DFT results

| crystal | space group | experimental value | functional | remark | formation energy [eV/atom] |
|---|---|---|---|---|---|
| In3GaSe2S2 | P3m1, trigonal | - | rev-vdW-DF2 | - | -0.6 |
| AuGaSe2 | P4/nmm | - | PBE | doubtful: it includes the strain energy of another functional's geometry | -0.2 |
| ZrTi3Mo4Si8 | C2, monoclinic | - | r²SCAN | doubtful: it includes the strain energy of another functional's geometry | -0.3 |
| HfVCl8 | P2, monoclinic | - | PBE+D3(BJ) | - | -1.6 |
| MgTa2O6 | P42/mnm | - | PBE | doubtful: it includes the strain energy of another functional's geometry | -2.9 |
| delta-ZrH2 | - | ZrH2 (I4/mmm): formation enthalpy = -40.5 kcal/mol (298 K, decomposition pressures) | PBEsol | - | -0.7 |
| Ag5Bi3Sb4 | Pmm2, orthorhombic | - | r²SCAN | doubtful: it includes the strain energy of another functional's geometry | 0.2 |
| Pt2Co2SiGe3 | Pm | - | LDA | doubtful: it includes the strain energy of another functional's geometry | -0.5 |
| PbGe5C2 | P3m1, trigonal | - | PET-OMat-S (machine-learned potential) | doubtful: it includes the strain energy of another functional's geometry | 0.6 |
| ZrTiN2 | C2/m, monoclinic | - | r²SCAN | - | -1.9 |
| MnPt2Co9 | P-3m1, trigonal | - | r²SCAN | doubtful: it includes the strain energy of another functional's geometry | 0.0 |
| CsCl-type RuSi | - | RuSi (phase not stated): formation enthalpy = -15.9 kcal/mol (298 K) | LDA | - | -0.7 |
| stannite-type Cu2HgSiTe4 | - | - | RPBE | doubtful: it includes the strain energy of another functional's geometry | -0.1 |
| GaBNP | P-6m2, hexagonal | - | LDA | - | -0.1 |
| SnMoSe4 | P2/m, monoclinic | - | r²SCAN+rVV10 | - | -0.4 |
| Al3P2As | Imm2, orthorhombic | - | PBEsol | - | -0.5 |
| KLaZrTiO6 | P2/m, monoclinic | - | MACE-MPA-0 (machine-learned potential) | - | -3.2 |
| Ba2ZrSnSe6 | P4/mmm, tetragonal | - | PBE | doubtful: it includes the strain energy of another functional's geometry | -1.2 |
| In5Al3P4As4 | Cm | - | PBEsol | - | -0.3 |
| TaC | P63mc, hexagonal | TaC (Fm-3m): formation enthalpy = -35 kcal/mol (298 K) | PBE | doubtful: it includes the strain energy of another functional's geometry | -0.1 |
| CdGeSeTe | R3m, rhombohedral | - | MACE-MPA-0 (machine-learned potential) | - | -0.3 |
| Cu2Co3Ni3 | R-3m | - | PET-OMat-S (machine-learned potential) | - | 0.2 |
| AuSn2Sb2 | Aea2, orthorhombic | - | MACE-MPA-0 (machine-learned potential) | - | 0.0 |
| NaRbSn2I6 | P4/mmm, tetragonal | - | PBE | - | -0.9 |